Calculated properties

formula  theory  result
Ru (101̄1) grain boundary with substitutional S at the loose site in a 2-fold supercell  PET-MAD (a learned potential)  segregation energy per defect 0.162 eV; grain-boundary energy γ_GB 0.497 J/m2; volume expansion per unit boundary area 0.667 angstrom
a (10-14) grain boundary in Ru with Cl in hole 2  DFT-r2SCAN  segregation energy per defect -3.01 eV; grain-boundary energy γ_GB 0.101 J/m2; volume expansion per unit boundary area 0.695 angstrom; resistance-area product 0.6873 fΩ m²